According to r2SCAN+rVV10 on rescaled rev-vdW-DF2 geometries, one scandium atom incorporated on the molybdenum sublattice of tetragonal MoSi2 at 5.0 Å below the silicon-terminated (112) face (remark: the same calculation in rev-vdW-DF2 missed its lab check on pure metals) has a reaction energy ΔE for host + Sc(s) → Sc-substituted host + Mo(s) of 1.73 eV.